First-principles data

## Al2C2CrNb3 (space group P3m1), neutral Vac_C center (next to 6 Nb), 32-atom supercell
MS1 results
density of states within about 0.4 eV of the Fermi energy: 0.454 states/eV per atom

## CmO2 (space group Fm-3m), Cl_O center, 1 out of 16
r2SCAN results
remark: doubtful
density of states within about 0.4 eV of the Fermi energy: 0.577 states/eV per atom
degree of spin polarisation around EF: 100 %

## oP10-iron tetraboride, Cr_Fe center, 1 out of 8
BEEF-vdW results
density of states within about 0.4 eV of the Fermi energy: 0.360 states/eV per atom

## Rh2AgSe4 (space group I41/amd), Te substituting for Se, 1 in 16
PBEsol results
density of states within about 0.4 eV of the Fermi energy: 0.473 states/eV per atom

## Mg2Zr3Pd3 (space group P63/mcm), neutral Zr-on-Mg antisite, 32-atom cell
r2SCAN results
density of states within about 0.4 eV of the Fermi energy: 0.804 states/eV per atom

## CGaV2 (space group P6_3/mmc), Cr_V center, 1 out of 16
HSE12s results
density of states within about 0.4 eV of the Fermi energy: 0.441 states/eV per atom

## AuLa5Ru2 (space group Fmmm), Ni_Ru center, 1 out of 8
r2SCAN results
density of states within about 0.4 eV of the Fermi energy: 0.931 states/eV per atom

## Hf2NiSi2 (space group P4/mbm), neutral Ni-on-Si antisite, 30-atom cell
BEEF-vdW results
density of states within about 0.4 eV of the Fermi energy: 0.422 states/eV per atom

## Ag6Au5Cu (space group Immm)
HSE06 results
density of states within about 0.4 eV of the Fermi energy: 0.231 states/eV per atom

## Co2Cu2Ni (space group C2/m)
LDA results
density of states within about 0.4 eV of the Fermi energy: 1.057 states/eV per atom
degree of spin polarisation around EF: -61.02 %
largest on-site spin moment: 1.589 Bohr magnetons

## AgBa3Sr3Zn2 (space group P31m), neutral Vac_Sr center, 27-atom supercell
PBEsol results
density of states within about 0.4 eV of the Fermi energy: 1.205 states/eV per atom

## Ca3Ni2Sb4Zn2 (space group P-3m1), Cu_Zn center, 1 out of 6
LDA results
density of states within about 0.4 eV of the Fermi energy: 0.569 states/eV per atom

## Heusler TiPd2Al (space group Fm-3m), Mo substituting for Ti, 1 in 8
HSE03 results
density of states within about 0.4 eV of the Fermi energy: 0.589 states/eV per atom

## Rh3Cu (space group C2/m), neutral Rh vacancy (site 2 of 3), 32-atom cell
HSE06 results
density of states within about 0.4 eV of the Fermi energy: 0.852 states/eV per atom

## Mg5PtZn4 (space group P4/mmm), Al substituting for Mg (next to 6 Mg and 8 Zn), 1 in 20
PBEsol results
remark: doubtful
density of states within about 0.4 eV of the Fermi energy: 0.297 states/eV per atom

## Pd2Au4In3 (space group C2/c)
r2SCAN results
density of states within about 0.4 eV of the Fermi energy: 0.284 states/eV per atom

## AlY2Zn (space group Amm2), neutral Y_i center, 24-atom supercell
PBEsol results
density of states within about 0.4 eV of the Fermi energy: 0.877 states/eV per atom

## Cu9Ga2Sc (space group R-3m)
HSE06 results
density of states within about 0.4 eV of the Fermi energy: 0.398 states/eV per atom

## TiPdGe (space group P-62m), Pb substituting for Ge (next to 6 Pd and 3 Ti), 16.7% Pb
AM05 results
remark: doubtful: the average over energy may be far from the value at the Fermi level itself, and can even change the other way
density of states within about 0.4 eV of the Fermi energy: 0.665 states/eV per atom

## YCoSb2 (space group P4/nmm), neutral Y vacancy, 32-atom cell
HSE06 results
density of states within about 0.4 eV of the Fermi energy: 0.329 states/eV per atom
degree of spin polarisation around EF: -20.16 %
M_tot per cell: 14.77 Bohr magnetons
largest on-site spin moment: 1.827 Bohr magnetons

## P3V5 (space group P6_3/mcm), C_P center, 1 out of 12
HSE06 results
density of states within about 0.4 eV of the Fermi energy: 0.526 states/eV per atom

## Ti4WIn3 (space group P4/mmm), neutral W vacancy, 32-atom cell
HSE06 results
density of states within about 0.4 eV of the Fermi energy: 0.549 states/eV per atom

## Hf3N6NbSc2 (space group C2/m), C_N center (site 1 of 2), 1 out of 18
HSE12s results
density of states within about 0.4 eV of the Fermi energy: 0.214 states/eV per atom

## CsCl-type MnNi, Pt_Mn center, 1 out of 16
r2SCAN+rVV10 results
density of states within about 0.4 eV of the Fermi energy: 0.464 states/eV per atom
degree of spin polarisation around EF: -31.63 %
M_tot per cell: 71.31 Bohr magnetons
largest on-site spin moment: 3.829 Bohr magnetons

## CuO6Pd3 (space group R3), neutral Vac_Cu center, 40-atom supercell
HISS results
density of states within about 0.4 eV of the Fermi energy: 0.279 states/eV per atom

## NiCu15 (space group P-6m2), neutral Cu vacancy (site 3 of 5), 48-atom cell
PBEsol results
density of states within about 0.4 eV of the Fermi energy: 0.380 states/eV per atom

## Sb6Sc5Zr (space group C2/m), neutral Vac_Sc center (site 3 of 3), 48-atom supercell
PBEsol results
density of states within about 0.4 eV of the Fermi energy: 0.288 states/eV per atom

## AsGeLa2Ni2 (space group P-6m2), Ce_La center, 1 out of 8
r2SCAN+SOC results
density of states within about 0.4 eV of the Fermi energy: 0.861 states/eV per atom

## CrIrTi2 (space group P4/mmm), Mn_Cr center, 12.5% Mn-doped
PBEsol results
density of states within about 0.4 eV of the Fermi energy: 0.766 states/eV per atom
largest on-site spin moment: 0.398 Bohr magnetons

## AlAu2CaGa (space group P4/nmm)
HSE06 results
density of states within about 0.4 eV of the Fermi energy: 0.343 states/eV per atom

## AlOSc3 (space group Pm-3m), Ge_Al center, 1 out of 8
optB88-vdW results
density of states within about 0.4 eV of the Fermi energy: 0.692 states/eV per atom

## Mo2S3Se5Ta2 (space group P3m1)
r2SCAN+rVV10 results
density of states within about 0.4 eV of the Fermi energy: 0.355 states/eV per atom